| compound | symmetry | system | functional | bulk modulus K [GPa] | experimental value |
|---|---|---|---|---|---|
| Co1 Ir1 V6 | I4/mmm, tetragonal | - | MACE-MPA-0 (machine-learned potential) | 235 | - |
| Hg2 Se1 Sn2 Te3 | I4/mmm, tetragonal | - | PET-OMAD-S (machine-learned potential) | 49 | - |
| L12 TiIr3 | - | at p = 2 GPa | LDA | 353 | - |
| Hf2 O1 Sn1 | Cc, monoclinic | - | r2SCAN | 135 | - |
| ZrRuOsAl | F-43m | on the lattice of ZrRuFeAl | MACE-MPA-0 (machine-learned potential) | 268 | - |
| C15 ZrCr2 | Fd-3m, cubic | - | r2SCAN | 192 | bulk modulus = 162 GPa (C15) |
| SrScAg2Ga2 | P-3m1 | - | HSE06 | 59 | - |
| AlSb | Pa-3 | - | WC | 55 | AlSb (phase not stated): bulk modulus = 59.3 GPa (298 K, cubic, from single-crystal elastic constants) |
| Ca2LaBiO6 | R-3 | - | PBEsol | 112 | - |
| Fe4 Re1 V1 | F-43m, cubic | - | PET-OMat-S (machine-learned potential) | 199 | - |
| Ag2 Al1 Ga1 S6 Zn2 | P1, triclinic | - | PET-OMAD-S+D3(BJ) (machine-learned potential) | 78 | - |
| Ag1 Cd1 P1 S4 | I-4, tetragonal | - | LDA | 42 | - |
| Ir1 Mg1 Ru1 Sn1 | F-43m, cubic | - | MACE-MPA-0 (machine-learned potential) | 171 | - |
| Ca1 F2 I2 Rb2 | I4/mmm, tetragonal | - | SevenNet-0 (machine-learned potential) | 16 | - |
| BaTa4S6 | P4/mmm | - | SevenNet-0 (machine-learned potential) | 98 | - |
| ordered SrS0.25Se0.75 | Cmmm, orthorhombic | - | r2SCAN | 47 | - |